Computed values

A defect pair of a sulfur-for-oxygen substitution and a calcium-for-hafnium substitution (SO–CaHf) in baddeleyite-type hafnium oxide (most stable configuration of each charge state) was studied in DD-r2SCAN (remark: not checked against measurements), where its Ω_rel at q = 0 equals 18.4 Å³, its slope of the defect formation energy versus biaxial strain in the (001) plane (tensile positive) for charge state 0 equals -338 meV/% and its dE_f/dε (uniaxial stress ∥ [100], tensile ε > 0, q = 0) equals -237 meV/%. A defect pair of carbon on the silicon site and carbon on the silicon site (CSi–CSi) in 3C-silicon carbide in F-43m, No. 216 (most stable configuration of each charge state) was studied in DD-r2SCAN (remark: not checked against measurements), where its ΔV_rel (q = +2, E_F = E_V) equals -14.6 Å³, its relaxation volume of the defect with charge +2, electron chemical potential at the CBM equals -15.2 Å³, its minimum dE_f/dε over defect orientations for biaxial tensile strain in the (001) plane, q = +2, E_F at the VBM equals 271 meV/%, its maximum dE_f/dε over defect orientations for biaxial tensile strain in the (001) plane, q = +2, E_F at the VBM equals 323 meV/%, its dE_f/dε for uniaxial stress ∥ [110] (ε > 0 in tension, q = +2, E_F = E_VBM, min. over orientations) equals 69 meV/% and its maximum strain derivative of the defect formation energy over orientations, uniaxial tension along [110], charge state +2, Fermi level at the VBM equals 219 meV/%. A defect pair of a zinc substitutional and an indium substitutional (ZnSi–InSi) in silicon (most stable configuration of each charge state) was studied in HSE06, where its Ω_rel at q = 0 equals 14.4 Å³, its minimum dE_f/dε over defect orientations for biaxial tensile strain in the (001) plane, charge state 0 equals -136 meV/%, its largest (most positive or least negative) strain derivative of the formation energy among defect orientations, (001) biaxial tension, q = 0 equals -98 meV/%, its dE_f/dε for uniaxial stress ∥ [110] (ε > 0 in tension, q = 0, min. over orientations) equals -136 meV/% and its strain derivative of the defect formation energy for uniaxial stress along [110] (tensile strain positive), charge state 0, maximum over defect orientations equals 9 meV/%. Within HSE06, a defect pair of a hafnium-for-aluminum substitution and a carbon-for-oxygen substitution (HfAl–CO) in alpha-alumina in R-3c, No. 167 (most stable configuration of each charge state) (remark: not checked against measurements) is found to have a ΔV_rel (q = -1, E_F = E_V) of 17.4 Å³, a relaxation volume of the defect with charge -1, electron chemical potential at the CBM of 9.2 Å³, a dΔE_f/dε for (001) in-plane biaxial strain (positive in tension), q = -1, ε_F = 0 at the VBM of -564 meV/%, a dE_f/dε for uniaxial stress ∥ [100] (ε > 0 in tension, q = -1, E_F = E_VBM, min. over orientations) of -202 meV/% and a maximum strain derivative of the defect formation energy over orientations, uniaxial tension along [100], charge state -1, Fermi level at the VBM of -193 meV/%. Within HSE06, Nb on Zr's site next to Sr on Zr's site in monoclinic ZrO2 in P21/c (in its lowest form at each charge) (remark: not checked against measurements) is found to have a ΔV_rel (q = -1, E_F = E_V) of 9.1 Å³, a relaxation volume of the defect with charge -1, electron chemical potential at the CBM of 9.7 Å³, a dΔE_f/dε for (001) in-plane biaxial strain (positive in tension), q = -1, ε_F = 0 at the VBM of -186 meV/% and a formation energy change per unit tensile strain under [100] uniaxial stress, q = -1, E_F at the valence band maximum of -85 meV/%. Within DD-r2SCAN, a defect pair of a zinc-for-gallium substitution and a chlorine-for-oxygen substitution (ZnGa–ClO) in β-gallium oxide (most stable configuration of each charge state) (remark: not checked against measurements) is found to have an Ω_rel at q = 0 of 10.8 Å³, a slope of the defect formation energy versus biaxial strain in the (001) plane (tensile positive) for charge state 0 of -161 meV/% and a dE_f/dε (uniaxial stress ∥ [100], tensile ε > 0, q = 0) of -22 meV/%.